First-principles data

| Compound | Symmetry | System | Functional | Remark | Result |
|---|---|---|---|---|---|
| Ti(N(CH3)2)4 adsorbed on Si-terminated C54-TiSi2(111) | - | - | r2SCAN+rVV10//rev-vdW-DF2 | the same calculation in rev-vdW-DF2 missed its lab check | adsorption energy, with more negative values meaning stronger binding -2.03 eV; ΔE_form (ref. Ti(s), CH4(g), NH3(g), H2(g)) 4.65 eV |
| 2H-WS2 | - | Cr_W center | r2SCAN+rVV10 | - | chromium Bader net charge at a total defect charge of 0 1.19 e; chromium Bader net charge at a total defect charge of -1 1.23 e |
| gaseous GaBr3(PMe3) | - | name: tribromo(trimethylphosphine)gallium | ωB97X-D3(BJ) | - | center-to-ligand Ga-Br separation 2.310 angstrom; internuclear separation R(Ga–P) 2.356 angstrom; bond angle ∠(Br–Ga–Br) 115 degrees; Br–Ga–P interatomic angle 103 degrees |
| body-centred cubic Mo(110) contact with a 3-atomic-layer rocksalt-structure TaN(111) interlayer, Ta-terminated | - | films in order from the bottom, supercell of 6/5/6 surface cells, strained ≤ 0.9% to match, close-packed rows of each film at 19° then 19° to those of the film below | LAK + Landauer transport | the same calculation in r2SCAN missed its lab check on sharp joins of pure metals; an idealized interface | resistance–area product (RA) 1.73 fΩ m²; average electron reflection coefficient 65.8 %; areal Landauer conductance 0.3802 ×10¹⁵ S/m² |
| c-Si | - | O_i-N_Si associate, charge 0, spin 1/2, about C1 symmetry, nucleus: Si with 3 Si at 2.32 to 2.33 Å, with the most spin | HSE06 | the isotropic part lacks core polarization | weakest principal silicon-29 hyperfine coupling -181 MHz; ²⁹Si hyperfine parameter A_2 (principal values ordered by magnitude) -181 MHz; largest-magnitude principal component of A(²⁹Si) -369 MHz |
| H-covered Si(001)-2×1, strained by +1.5% in its plane | - | reaction Ge (second layer) + Si (top layer) → Ge (top layer) + Si (second layer) (direct exchange between the top two layers; the two bonded atoms swap places directly, with no adatom or vacancy to help), 2.44 nm² cell | RPBE//r2SCAN+rVV10 | not checked against measurements; a bare dimer is flat rather than buckled in some state; on this stretched face a flat dimer may be lower | energy of the products relative to the reactants 0.10 eV |
| N adlayer on the mixed Co/Si-terminated CoSi2(110) surface | - | supercell area of 1.21 nm² | harmonic free energies on r2SCAN+rVV10//rev-vdW-DF2 | not checked against measurements; rough, and ignores reactions | steady coverage at thermodynamic equilibrium under 10 Pa N2 at 300 °C 0.0 per nm²; steady coverage at thermodynamic equilibrium under 10 Pa N2 at 400 °C 0.0 per nm² |
| •Ga≡N3 defect near the Al2O3/Al0.25Ga0.75N(0001) interface | - | 0.9 Å into the Al0.25Ga0.75N from interface 1, the Ga face, (0001), of Al0.25Ga0.75N against Al2O3, total charge 0, reaction: Ga• + NH3 → Ga-NH2 + H | RPBE + transition-state theory with a kT/h prefactor | one path at one site in one model; the released atom ends up bonded, not free; not checked against measurements | log10 of the reverse-reaction rate per second with zero-point vibrational energy correction, 125 °C 8.6; log10 of the reverse-reaction rate per second with zero-point vibrational energy correction, 400 °C 10.6 |
| interstitial H in amorphous Ga-Zn oxide (Ga:Zn = 2:1) | - | 168-atom sample no. 3, Fermi level at the conduction band minimum, against ½H2 | HSE06 (relaxed in HSE06) | a learned potential made the glass; not checked against measurements; includes a lasting rearrangement of the glass | defect formation energy at the lowest-energy site (q = -1, OH beside two trapped electrons) -0.11 eV |
| bare Pt(111) | - | Mo(C6H6)2 adsorbed, 1.07 nm² cell | r2SCAN+rVV10 | crowded by its periodic images; its electronic state is in doubt; the adsorbed molecule has a nearly broken bond | ΔE_ads for the molecularly adsorbed state (negative = stable) -3.70 eV |
| scission of surface-bound CHC(C)NCHC into surface-bound CCHNCC and CH on Ni(111) | - | - | harmonic transition-state theory on RPBE//rev-vdW-DF2 | - | log10 of the forward rate constant in s⁻¹ at 200 °C 6.3; log10 of the forward rate constant in s⁻¹ at 300 °C 7.5; log10 of the forward rate constant in s⁻¹ at 400 °C 8.4; log10(k_rev/s⁻¹) at 300 °C, per site at unit coverages 4.1 |
| β-Si3N4(0001) with 6.0 F and 6.0 NH per nm² | - | C atom (in C4H10AlO; bonded to H, O and 2 C) of reacted AlMe2(OiPr) (split into C4H10AlFO (with F from the slab, on F) and CH3 (on Si)), coverage 0.67 per nm² | PBEsol ΔSCF on r2SCAN+rVV10 geometries | not checked against measurements; other products may be lower | E_B(C 1s) − E_B(C 1s of C bonded to H, O and 2 C in gaseous AlMe2(OiPr)) -0.64 eV |
| amorphous In-Ga-Zn oxide (In:Ga:Zn = 1:4:1) | - | O atom (bonded to 1 In and 2 Ga; 3.22 Å from the defect) at interstitial H (charge +1; as a hydroxyl; nearest metals Ga at 2.4 Å, Ga at 2.5 Å, Ga at 2.6 Å, Ga at 2.6 Å and In at 2.7 Å) | r²SCAN | such values missed their lab check; a learned potential made the glass | oxygen-17 quadrupolar coupling C_Q 5.37 MHz; electric-field-gradient (EFG) asymmetry η 0.57 |
| initially bare InP(110), after adsorbing 12.2 Cl per nm² | - | 1.47 nm² cell | r2SCAN+rVV10 | a rebuilt layer, which a real surface needn't reach; this method missed its lab check on level shifts | VBM of the upper half of the slab vs. vacuum -7.03 eV; LUMO level of the upper half of the slab relative to vacuum -5.59 eV |
| amorphous 1:3:2 indium-gallium-zinc oxide | - | Ga atom (bonded to 4 O at 1.80 to 1.89 Å) (the 3rd highest in coupling of 4 such), sample 4, generated by quenching, no defect introduced | r²SCAN | such values missed their lab check; a learned potential made the glass | ⁷¹Ga quadrupolar coupling constant C_Q -18.2 MHz; electric-field-gradient (EFG) asymmetry η 0.63 |
| BF3 adsorbed on the amorphous SiO2 surface carrying 4.1 OH per square nanometre | - | coverage 0.69 per nm², reacted: split into BF2 (on O) and F (on Si), 1 B-F bond opened | HSE06-D3//r2SCAN+rVV10 | the same calculation in r2SCAN+rVV10 missed its lab check; one small patch, and a learned potential made the glass; the surface is metastable, as it has a lower form; other products may be lower | adsorption energy with surface reaction, referenced to the gas-phase molecule (exothermic negative) -1.34 eV |
| gas-phase reaction InH2(NHtBu) → InH2 + NHtBu | - | - | r2SCAN-D4//PBE0-D3(BJ) | not checked against measurements | bond strength as the dissociation enthalpy at T = 298 K 275.2 kJ mol⁻¹ |
| model 2 of the SiO2/Si3N4 interface | - | N atom (bonded to 4 Si at 1.80 to 2.03 Å; 2.0 Å from the defect's centre; 5.5 Å into the amorphous Si3N4 from the interface) at a Si dangling bond (backed by three N) (charge +1; 6.4 Å into the amorphous Si3N4 from the interface) in a stack | HSE06 | one small model of the interface | net charge on N from ground-state IAO population analysis -1.04 e |
| gas-phase reaction Ga(OiPr) → Ga(OH) + propene | - | - | r2SCAN-D4//PBE0-D3(BJ) | not checked against measurements | ΔH_298K for the reaction 63.6 kJ mol⁻¹ |
| α-AlF3(01-12) at its fivefold site | - | ligand transfer F* + HCl → Cl* + HF, which hands Cl to a top Al atom (originally bonded to 5 F), 1.92 nm² cell | r2SCAN+rVV10 | the ligand ends on another atom | Cl-Al distance in the product between the atoms that were meant to bond 3.81 Å |
| *CH3NCH2CH2N → *CH2NCH2CH2N + *H on the Al/Ni-terminated NiAl(110) facet | - | - | harmonic transition-state theory on RPBE//rev-vdW-DF2 | - | log10 of the forward rate constant in s⁻¹ at 200 °C 3.0; log10 of the forward rate constant in s⁻¹ at 300 °C 4.8; log10 of the forward rate constant in s⁻¹ at 400 °C 6.2; log10(k_rev/s⁻¹) at 300 °C, per site at unit coverages 7.9 |
| gas-phase reaction Zr(N(CH3)2)4 + HOSiH2OSiH2OH → Zr(OSiH2OSiH2OH)(N(CH3)2)3 + HN(CH3)2 | - | path: proton relay through the neighboring OH; second reactant: a molecular model of a pair of neighbouring silanols; surface modeled: silica | PW6B95-D3(BJ)//ωB97X-D3(BJ) | not checked against measurements; the direct proton transfer may be lower | enthalpy of activation at 298 K (singlet pathway, from separated reactants) -69.4 kJ mol⁻¹ |
| Mo3Si | Pm-3n | H_i center, additional low-energy H_i geometry, neighbors Mo ×3 and Si ×1, nearest perfect-crystal Si site 1.75 Å away | r²SCAN | rough, from a coarse k-mesh | relaxation volume ΔV_rel 2.8 Å3 |
| adsorbate-free Ru(0001) | - | surface Ru atom (bonded to 9 Ru, and to Cl and W of the adsorbate; 0.1 Å above the adsorbate-free surface's top heavy atom) beside reacted WOCl4 (split into Cl3OW (on Ru) and Cl (on Ru)), θ = 0.99 nm⁻² | r2SCAN+rVV10 | other products may be lower | d_min(Ru–Ru) 2.66 angstrom; max. Ru-Ru bond distance 2.78 angstrom; r(Ru_surf–Cl_ads) 2.42 angstrom; r(Ru_surf–W_ads) 2.79 angstrom |
| gas-phase reaction Al(CH3CH(CH3)O)(CH3)2 + Si(OH)(NH2)3 → Al(OSi(NH2)3)(CH3)2 + CH3CH(CH3)OH | - | second reactant: a molecular model of a silanol on nitride; surface modeled: silicon nitride | CCSD(T)//ωB97X-D3(BJ) | not checked against measurements; the new group bends back onto the metal, which a surface may not allow | 298 K reaction enthalpy -61.8 kJ mol⁻¹ |
| O in place of one Ti atom 1.1 Å below the Si/Ti-terminated Ti5Si3(0001) surface | - | O relaxes off the site | BEEF-vdW on rescaled rev-vdW-DF2 geometries | the same calculation in rev-vdW-DF2 missed its lab check on pure metals; a whole plane shifted sideways, so it may depend on the slab's size; metastable, as the impurity lies over 1 eV lower away from the site | E_sub (O from H2O(g) − H2(g), Ti to Ti(s)) 1.55 eV; E_seg (vs. equivalent site 3.8 Å deep, negative when this site is preferred) -1.25 eV |
| gas-phase dissociation InCl2(NMe3) → InCl(NMe3) + Cl | - | - | PBE0-D3(BJ)//ωB97X-D3(BJ) | not checked against measurements | BDE at 0 K 2.43 eV |
| polar orthorhombic (Pca21) Hf0.5Zr0.5O2 with Sc on 6.25% of the cation sites and compensating vacancies on 1.56% of the O sites | - | stress-free, single Hf15Zr15Sc2O63 special quasirandom structure, lowest-barrier path found without constraints for polarization reversal in 32 formula units | r²SCAN | not checked against measurements; its saddle is one of uniform reversal | transition-state energy for polarization switching, relative to the initial polar state 45.1 meV per formula unit |
| ZnEt2 adsorbed on fluorinated monoclinic HfO2(001), with 7.6 bridging F per nm² | - | molecular adsorbate, areal density 0.95 nm⁻² | r2SCAN+rVV10 | not checked against measurements; one of several forms of this termination; the surface is metastable, as it has a lower form | E_ad (negative values indicate attraction to the surface) -1.29 eV |
| clean bixbyite In2O3(111) surface | - | etch step CH3Cl(g) → CH3 (on 1 O) + Cl (on 2 In) (CH3Cl breaking its C-Cl bond), cell area 1.78 nm² | r2SCAN+rVV10 | - | chlorine–carbon separation in the transition state for the bond that breaks 2.45 angstrom; ν_imag(TS) (lower bound) 460 1/cm |
| TiN(100) (clean surface) | - | surface Ti atom (bonded to 5 N, and to Ru of the adsorbate; 0.1 Å above the adsorbate-free surface's top heavy atom) beside the adsorbed product of the step Ru(dmbd)(CO)3 → Ru(dmbd)(CO)2* + CO* (dmbd = 2,3-dimethylbutadiene), θ = 0.86 nm⁻² | RPBE ΔSCF on r2SCAN+rVV10 geometries | its lab check passed, but had no case like this; the product may have lower forms | Ti 2p3/2 core-level shift with respect to the substrate line 0.32 eV |
| clean tungsten (110) surface | - | HfI4 adsorbed on a full inhibitor layer of trimethoxy(propyl)silane (bound by Si(nPr)(OMe)3 → SiC5H13O2* + CH2O* + ½ H2; 2.0 per nm²), less one molecule per cell,, supercell area 1.48 nm², p_gas = 10 Pa | transition-state theory on optB88-vdW//r2SCAN+rVV10 | not checked against measurements; its electronic state is in doubt; the reference layer relaxed to a lower form; with estimated vibrations | log10(θ) at adsorption-desorption equilibrium for the intact molecule, 250 °C, reactions ignored 0.0 |